Computed values

## Y2Cu4AlGe3 [P-4m2], In substituting for Al, 1 in 4
PBEsol results
substitution energy: 0.71 eV

## tetragonal La2Mg2NSb2 [#139]
PET-OMAD-S (machine-learned potential) results
shear modulus (Hill average): 21.05 GPa
Young's modulus (Hill average): 56.89 GPa
elastic constant C11: 97.16 GPa
elastic constant C12: 67.42 GPa
elastic constant C13: 30.28 GPa
elastic constant C33: 123.3 GPa

## monoclinic PdPtS4 [#14], substitutional I impurity at the S site (I_S) (next to 2 Pd and 1 S), dopant: I, 6.25%
rVV10 results
net spin moment of the cell: 1 μB
largest spin moment on one atom: 0.377 μB

## NbAu2 [P6/mmm], Ti substituting for Au, 1 in 18
MS0 results
density of states within about 0.4 eV of the Fermi level: 0.496 states/eV per atom
spin polarisation near the Fermi level: 10.18 %
largest spin moment on one atom: 0.740 μB

## monoclinic Pt2S4SeTaTe [#8]
rev-vdW-DF2 results
density of states within about 0.4 eV of the Fermi level: 0.297 states/eV per atom
energy of mixing from TaPt2Se5Te and TaPt2S5Te in the Cm structure: -17.21 meV/atom

## monoclinic CuC4N2H4Cl2 [#12], sheet, 1 layer thick
HSE06+D3 results
magnetic moment: 0.08 μB per atom

## post-titanite CaGe2O5, substitutional vanadium impurity at the Ge site (6-fold site), site fraction 1/8
HSE06 results
computed gap between filled and empty levels: 3.539 eV
net spin moment of the cell: 1 μB
largest spin moment on one atom: 0.857 μB

## NaClF2 [R-3m], (10-10) surface, 7.5 Å film
HSE06 results
remark: doubtful: it includes the strain energy of another functional's geometry
surface energy: 0.28 J/m²